DFT results

Compound & Symmetry & Case & Functional & Nearest-neighbor P–O distance [Å] & P–O stretching force constant for the nearest O atom [eV/Å²] & Distance from P to each of its 2nd to 3rd closest O neighbors [Å] & Bond-stretching force constant between phosphorus and each of its 2nd to 3rd closest oxygen atoms [eV/Å²] & P–O distance (4th nearest O atom) [Å] & k_stretch(P–O) for the 4th nearest O [eV/Å²] \\
\hline
wurtzite BeO & P63mc & P on Be's site, charge +1 & r²SCAN & 1.65 & 16.1 & 1.67 & 16.1 & 2.33 & 1.9 \\